formula; symmetry; system; theory; remark; result
BAlSb2; P-4m2, #115; -1.2% uniaxial strain along [110]; GGA-PBE; -; "energy relative to the unstrained structure 0.737 meV per atom; axial stress under uniaxial loading (tensile positive) -0.845 GPa"
Ga2Al2SbAs3; R3m, #160; -; PET-MAD-S 1.6 (machine-learned potential); without LO-TO splitting; top zone-centre optical mode 374 cm⁻¹